DFT results

We ran optB88-vdW//rev-vdW-DF2 on the reaction cyclo[C(CHC)CCCHCHCH]* → CCHCHCHC(C)CHC* on Ru(0001) (remark: not checked against measurements) and found that its reaction energy for separately adsorbed reactants and products is -0.20 eV.